{"formula": "Rb3W", "sg": "Fm-3m", "xc": "PET-OMAD-S (machine-learned potential)", "remark": "doubtful: the cell and its end members may not have kept one structure", "ΔE_mix vs. Im-3m Rb and Im-3m W [meV/atom]": 2061}